Calculated properties

At the r²SCAN+rVV10//rev-vdW-DF2 level, NHNH* → 2 NH* on Rh(100) (remark: not checked against measurements) shows a reaction energy with each species adsorbed separately of -1.18 eV.
At the DFT (r2SCAN) level, vacancy-assisted Rh migration in Ni3Si (No. 221) (Ni-site substitutional–vacancy pair, vacancy also on the Ni site) shows a net Bader charge of the Rh atom in the transition state of -0.61 e, a magnetic moment of Rh at the transition state of 0.08 μ_B, a defect relaxation volume in the saddle-point configuration of 3.5 Å³, a closest Rh-Si contact in the saddle-point configuration of 2.47 Å and a closest Rh-Ni contact in the saddle-point configuration of 2.47 Å.
At the HSE06-D3//r²SCAN+rVV10 level, H2O2 adsorbed on fluorinated anatase TiO2(101), with 5.2 terminal F and 5.2 bridging F per nm² (coverage 0.86 per nm², intact) (remark: not checked against measurements) shows an adsorption energy, negative when adsorption is favourable of -0.23 eV.
At the r²SCAN+rVV10//rev-vdW-DF2 level, Si2H6* → 2 SiH3* on F-precovered Mo(321) (10.8 F/nm²) (simulation cell of 1.11 nm² in the surface plane) (remark: the same calculation in rev-vdW-DF2 missed its lab check on clean surfaces' barriers; the layer rearranges into a higher form than its reference, and a lower one may exist; the barrier may be too low, as DFT didn't follow the whole path) shows a reverse activation energy relative to the separately adsorbed products of 1.22 eV and an E_TS relative to the gas-phase reactant of -0.79 eV.
At the DD-r²SCAN level, a Sr–Ti defect pair (Sr_Hf–Ti_Hf) in polar orthorhombic HfO2 (No. 29) (ground-state configuration in each charge state) (remark: the pair may not be bound; not checked against measurements) shows a relaxation volume (charge state -4, electron reservoir at the VBM) of 19.9 Å³ and a relaxation volume ΔV_rel of the -4 charge state, Fermi energy at the conduction band edge of 12.6 Å³.
According to HSE06 on r²SCAN geometries, a Ga atom (bonded to 4 O at 1.82 to 1.88 Å) in a-Ga-Zn-O (cation ratio Ga:Zn = 5:1) (quenched structure 8, no defects) (remark: such values missed their lab check; a learned potential made the glass) has a ⁷¹Ga quadrupolar coupling constant C_Q of 13.2 MHz.
According to DFT-PBEsol, a perovskite-type BaTiO3/BaSnO3 superlattice with (001) interfaces (1 and 1 cation planes in turn, stress-free, space group Amm2, pseudocubic axes a ≤ b) (remark: not checked against measurements) has a mean polar off-centring of titanium along the a axis of 0.143 Å, an average polar displacement of Ti along b of 0.143 Å, a site-averaged Ti polar displacement δ_c of 0.000 Å and an ionic dipole moment per unit volume from formal charges of 15.2 μC/cm².
At the ωB97M-V//ωB97X-D3(BJ) level, the gas-phase dissociation Hf(SiCl3)(NMe2)3⁻ → Hf(SiCl3)(NMe2)2⁻ + NMe2 (remark: not checked against measurements; a ground state's spin is unsure) shows a dissociation energy at 0 K of 3.95 eV.
According to DFT (r2SCAN), Ni at the coincidence interface of Mo(110) with bcc Ta(110) (one solute atom per 0.63 nm², matched at 9:8 surface cells, rotated by 19.5°, Ta strained by 1.1% and 1.1%) (remark: not checked against measurements; an idealized interface, with no sites tried inside the Ta; an atom of the conductor has entered the other material) has an E_seg^FS (solute on the Ta fracture surface vs. substitutional in bulk Mo, negative if bound) of -2.18 eV.
According to r²SCAN+rVV10 + harmonic transition-state theory on rescaled r²SCAN geometries and vibrations, Cl diffusing interstitially in V (No. 229) (p(Cl2) = 1 bar, dilute-solution approximation, compound formation neglected) (remark: not checked against measurements; run without spin, though r2SCAN would give the crystal moments) has a log10 permeability in atoms/(m·s) at 100 °C of -0.4, a log10 permeability in atoms/(m·s) at 400 °C of 7.5 and a log10 permeability in atoms/(m·s) at 800 °C of 11.3.
According to RPBE, Zn diffusion along the (10-11)[1-210] symmetric tilt grain boundary in hcp Ru (remark: the same calculation in r2SCAN missed its lab check) has a segregation energy from the energetically most favorable site in bulk ruthenium (negative if exothermic) of -0.47 eV.
According to DFT (r2SCAN), heavily magnesium-doped GaAlAs2 (P-4m2) with 12.5% aluminum-site substitution (1.4×10²¹ cm⁻³) (neutral dopants arranged periodically in an ordered alloy, fixed undoped r2SCAN cell, without spin-orbit interaction) (remark: the same calculation in HSE06 missed its lab check) has a shift of the absorption onset to higher energy on adding as many holes to the rigid bands of the undoped host of 0.392 eV, an optical hole mass with E_F shifted rigidly in the undoped host bands to give the same hole count of 0.510 m_0 and a ħω_p (unscreened, undoped host in the RBA, equal hole density) of 1.92 eV.